DFT results

| Crystal | Case | Functional | Remark | Result |
|---|---|---|---|---|
| bare tetragonal SrTiO3(001), TiO2-ended | ordered monolayer of the sulfonic acid C4H10O3S (R-SO3H → RSO3* + H*, R = butyl, H* on a surface anion), 4.95 molecules per nm², 3 per cell | r²SCAN+rVV10 on rev-vdW-DF2 geometries | this kind of calculation missed its lab check; such changes were mostly too negative | change in work function after coating, taken as the vacuum-level step with band bending neglected -0.06 eV |
| clean Ni(111) | ordered monolayer of the carboxylic acid C12H25NO2 (R-COOH → RCOO* + ½ H2, R = 11-aminoundecyl), grafting density 3.85 molecules/nm², 1 per simulation cell | rev-vdW-DF2 | this kind of calculation missed its lab check; such changes were mostly too negative | work function shift ΔΦ on coating -1.96 eV |
| bare RuAl(110) | ordered monolayer of the carboxylic acid C11H5F17O2 (R-COOH → RCOO* + ½ H2, R = 1H,1H,2H,2H-perfluorodecyl), 2.28 molecules per nm², 2 per cell | BEEF-vdW on rev-vdW-DF2 geometries | this kind of calculation missed its lab check; r2SCAN+rVV10's magnetism here may be an artefact; such changes were mostly too negative | work function shift ΔΦ on coating -0.37 eV |
| bare NiAl(110) | ordered monolayer of the phosphonic acid C10H6F17O3P (R-PO(OH)2 → RPO3* + H2, R = 1H,1H,2H,2H-perfluorodecyl), 3.46 molecules per nm², 2 per cell | rev-vdW-DF2 | this kind of calculation missed its lab check; such changes were mostly too negative | work function shift ΔΦ on coating 0.18 eV |
| uncoated TiC(100) substrate | ordered monolayer of the phosphonic acid C6H7O3P (R-PO(OH)2 → RPO3H* + ½ H2, R = phenyl), grafting density 3.06 molecules/nm², 2 per simulation cell | r²SCAN+rVV10 on rev-vdW-DF2 geometries | this kind of calculation missed its lab check; such changes were mostly too negative | work function shift ΔΦ on coating -0.35 eV |
| bare wurtzite ZnO(10-10) | ordered monolayer of the sulfonic acid C10H5F17O3S (R-SO3H → RSO3* + H*, R = 1H,1H,2H,2H-perfluorodecyl, H* on a surface anion), grafting density 2.39 molecules/nm², 2 per simulation cell | r²SCAN+rVV10 on rev-vdW-DF2 geometries | this kind of calculation missed its lab check; such changes were mostly too negative | change in work function after coating, taken as the vacuum-level step with band bending neglected 0.67 eV |
| clean rutile SnO2(110) slab | ordered monolayer of the alcohol C8H18O (R-OH → RO* + H*, R = octyl, H* on a surface anion), grafting density 4.66 molecules/nm², 2 per simulation cell | r²SCAN+rVV10 on rev-vdW-DF2 geometries | this kind of calculation missed its lab check; sensitive to the slab's thickness; such changes were mostly too negative; protons moved, so the layer isn't quite the equation's product | change in work function after coating, taken as the vacuum-level step with band bending neglected -2.06 eV |
| clean Ir(111) | ordered monolayer of the phosphonic acid C11H26NO3P (R-PO(OH)2 → RPO3H* + ½ H2, R = 11-aminoundecyl), grafting density 5.24 molecules/nm², 1 per simulation cell | rev-vdW-DF2 | this kind of calculation missed its lab check; such changes were mostly too negative | work function shift ΔΦ on coating -3.04 eV |
| hydroxylated α-Al2O3(0001), with 15.3 bridging OH per nm² | ordered monolayer of the silanetriol C6H7F9O3Si (O-H* + R-Si(OH)3 → O-Si(OH)2R* + H2O, R = 1H,1H,2H,2H-perfluorohexyl), 3.41 molecules per nm², 2 per cell | rev-vdW-DF2 | this kind of calculation missed its lab check; such changes were mostly too negative; the silanes aren't cross-linked | change in work function after coating, taken as the vacuum-level step with band bending neglected 1.29 eV |